amorphous SiO2 with 4.1 OH/nm², band of the antisymmetric C-H stretch of CH3 bonded to C (4 modes per cell) at the reacting site after the step O-H* + SiMe3(NEt2) → O-SiMe2(NEt2)* + CH4, 1.5 nm² surface cell by r2SCAN+rVV10 (remark: one small patch, and a learned potential made the glass; the product may have lower forms) => avg. bond length (stretching bonds) 1.092 Å, bond-parallel Cartesian force constant k_∥ between the two bonded atoms 30.0 eV/Å²